Simulation summary

SrPt2As2 (I4/mmm), (105) surface / r²SCAN (remark: perhaps lowered by a distortion) / surface energy: 0.44 J/m2
PtBe(221) surface (#198) / r²SCAN / surface energy: 1.93 J/m2
Ga2GeO5(31-1) surface (#15) / r²SCAN / surface energy: 1.38 J/m2
MgRe2N4 (Pbcn), (100) surface / r²SCAN (remark: may be polar) / surface energy: 2.52 J/m2
Ho2ScHfRe6Os2(10-12) surface (#156) / GGA-PBEsol / surface energy: 2.71 J/m2
ScMg2BTe(100) surface (#123) / r2SCAN+rVV10 / surface energy: 1.00 J/m2
ordered In0.5Ga0.5As(130) surface (#26) / r²SCAN / surface energy: 0.54 J/m2
Ag7InP8N16(111) surface (#81) / r²SCAN / surface energy: 0.99 J/m2